{"compound": "SnCoY", "space_group": "P-62m", "method": "r²SCAN", "volume [Å^3/atom]": 20.2}
{"compound": "PbCs2Cl2F2", "space_group": "I4/mmm", "method": "r²SCAN+rVV10", "mean Bader basin volume V_Bader of Cs [Å3]": 36.4, "mean Bader basin volume V_Bader of Pb [Å3]": 21.6, "mean Bader basin volume V_Bader of Cl [Å3]": 36.2, "mean Bader basin volume V_Bader of F [Å3]": 16.7}
{"compound": "MgBi4O8", "space_group": "P-1", "method": "r²SCAN", "CBM effective mass [m₀]": 0.79}
{"compound": "SmKSe4", "space_group": "P4/nbm", "method": "r²SCAN+rVV10 shifted to the HSE06 gap", "remark": "4f levels left out", "calculated onset energy in excess of the band gap E_g [eV]": 1.05, "threshold energy for direct absorption of 10 per micrometer [eV]": 2.71, "direct optical absorption coefficient α at λ = 589 nm [per μm]": 0.00, "ideal solar conversion efficiency of a 0.5 micron thick PV cell without phonon-assisted absorption [%]": 7.7}
{"compound": "ScYSeS", "space_group": "R3m", "method": "r²SCAN", "Y 4d electron count per atom (filled states)": 2.2, "Sc 3d electron count per atom (filled states)": 2.0, "scandium 3d band centre (filled states only, Fermi level at zero) [eV]": -2.90, "Se 4p electron count per atom (filled states)": 4.7, "selenium 4p band centre (filled states only, Fermi level at zero) [eV]": -4.59, "S 3p electron count per atom (filled states)": 4.6}
{"compound": "Ti4MoCo3", "space_group": "P4/mmm", "method": "r²SCAN", "ρ × λ (worst axis) [×10⁻¹⁶ Ω m²]": 17.5, "transport spin polarisation [%]": 23}
{"compound": "RbK3Tl4Br8", "space_group": "R-3m", "method": "r²SCAN+rVV10", "absolute value of the nuclear quadrupole coupling constant of potassium [MHz]": 0.215, "highest zero-field quadrupole resonance frequency of the K nuclei [MHz]": 0.120}
{"compound": "SnInSbSe", "space_group": "R3m", "method": "r²SCAN+rVV10", "density of electronic states at ε_F [per eV per atom]": 0.057}
{"compound": "ZnPd2IrSc4", "space_group": "R-3m", "method": "r²SCAN", "Re(ε) at 633 nm": -2.0, "imaginary permittivity ε″ at 633 nm": 9.9}
{"compound": "Al7Cu5Sc", "space_group": "Imm2", "method": "r²SCAN", "shear modulus [GPa]": 81.2, "elastic modulus [GPa]": 200, "Poisson's ratio (μ)": 0.23, "crystallographic density D_x [g/cc]": 4.96, "bulk modulus under hydrostatic loading [GPa]": 123, "A_U": 0.04}
{"compound": "Nb2RbPS10", "space_group": "Pc", "method": "r²SCAN shifted to the HSE06 gap", "refractive index n (λ → ∞)": 2.36, "ε_∞": 5.57, "index of refraction n for 589 nm light": 2.52, "long-wavelength Δn": 0.241, "589 nm birefringence": 0.361, "threshold energy for direct absorption of 1 per micrometer [eV]": 2.54}
{"compound": "NaIrF6", "space_group": "C2/m", "method": "r²SCAN", "net spin moment [μB per atom]": 0.00}